## gaseous HfHCl, name: chlorohydridohafnium
CCSD(T)//ωB97X-D3(BJ) results
remark: not checked against measurements
VIE: 7.66 eV
IP_ad: 7.27 eV
vertical electron affinity (VEA): 0.82 eV
adiabatic electron affinity E_ea: 1.03 eV
anion VDE: 1.22 eV

## gaseous TaBr4, name: tantalum tetrabromide
B2GP-PLYP-D3(BJ)//ωB97X-D3(BJ) results
remark: not checked against measurements
VIE: 6.95 eV
IP_ad: 6.71 eV
vertical electron affinity (VEA): 1.71 eV
adiabatic electron affinity E_ea: 1.97 eV
anion VDE: 2.27 eV

## gaseous CdH, name: cadmium monohydride
B2GP-PLYP-D3(BJ)//ωB97X-D3(BJ) results
remark: not checked against measurements
VIE: 7.62 eV
IP_ad: 7.59 eV
vertical electron affinity (VEA): 0.80 eV
adiabatic electron affinity E_ea: 0.91 eV
anion VDE: 1.00 eV

## gaseous VOF, name: fluorooxovanadium
r2SCAN-D4//ωB97X-D3(BJ) results
remark: not checked against measurements
VIE: 9.11 eV
IP_ad: 8.49 eV
vertical electron affinity (VEA): 1.65 eV
adiabatic electron affinity E_ea: 1.78 eV
anion VDE: 1.80 eV

## gaseous GeMeCl, name: chloro(methyl)germanium
r2SCAN-D4//ωB97X-D3(BJ) results
remark: not checked against measurements
VIE: 8.95 eV
IP_ad: 8.63 eV
vertical electron affinity (VEA): 0.94 eV
adiabatic electron affinity E_ea: 1.13 eV
anion VDE: 1.26 eV

## gaseous Bi(NMe2), name: (dimethylamido)bismuth
B2GP-PLYP-D3(BJ)//ωB97X-D3(BJ) results
remark: not checked against measurements; a ground state's spin is unsure
VIE: 7.07 eV
vertical electron affinity (VEA): 0.85 eV
adiabatic electron affinity E_ea: 1.02 eV

## gaseous Nb(NtBu)Br3, name: tribromo(tert-butylimido)niobium
B2GP-PLYP-D3(BJ)//ωB97X-D3(BJ) results
remark: not checked against measurements
VIE: 9.80 eV
IP_ad: 9.34 eV
vertical electron affinity (VEA): 1.08 eV
adiabatic electron affinity E_ea: 1.62 eV
anion VDE: 1.95 eV

## gaseous Si(OH)3(OMe), name: trihydroxy(methoxy)silane
B2GP-PLYP-D3(BJ)//ωB97X-D3(BJ) results
remark: not checked against measurements
VIE: 11.06 eV
IP_ad: 10.02 eV